DFT results

HSE06 gives the (11-20) surface of HfCuZn (P-6m2) (6.4 Å film) (remark: doubtful: it includes the strain energy of another functional's geometry) a surface energy of 1.8 J/m2. PBEsol+U gives Hg substituting for Ag in AgMnBr3 (C2/m) (16.7% Hg) a total spin magnetic moment of the cell of 29.03 Bohr magnetons and a largest local magnetic moment (spin contribution) of 4.587 Bohr magnetons. PBEsol predicts that rubidium copper tantalum sulfide (Rb$_2$CuTaS$_4$) (Fddd) has a theoretical E$_g$ of 2.3 eV. r2SCAN+D3(BJ)-ATM gives a neutral K monovacancy in K$_3$TeH (Pm$\bar{3}$m) (40-atom simulation cell) a theoretical width of the largest electronic gap close to E$_F$ of 3.601 eV and a theoretical highest occupied to lowest unoccupied eigenvalue gap of 0.000 eV.